First-principles data

ordered Hf₀.₅Zr₀.₅GeO₄ in Pm / PBE / average electron effective mass: 0.37 m_0
Al₂NP in P6̄m2 / PBE+D3(BJ) / average electron effective mass: 0.13 m_0
marcasite-type iron diselenide / MS2 / average electron effective mass: 0.62 m_0
potassium bismuth tin oxide KBiSn₂O₆ in Fm3̄m / PBE (remark: doubtful) / average electron effective mass: 0.29 m_0
ordered PbHf₀.₅Ti₀.₅O₃ in R3m / PBE / average electron effective mass: 1.24 m_0
ZrSi₅C₆ in P3m1 / GFN1-xTB (tight binding) / average electron effective mass: 3.85 m_0
Cd₆S₃Se₂Te in P31m / PBE+D3(BJ) / average electron effective mass: 0.08 m_0
potassium zinc oxide K₂Zn₆O₇ in P4₂/mnm, -1.6% equibiaxial strain in (001) / r²SCAN / average electron effective mass: 0.28 m_0